Computed values

Q: What does r2SCAN give for Ni₂B₂ClF₉ in P1 (far pair) (remark: not the ground state)?
A: The minimum Cl–Cl separation is 4.704 Å.

Q: What does PBEsol give for Ti₆O₁₁Cl in Cm (close pair)?
A: The minimum Cl–Cl separation is 2.970 Å.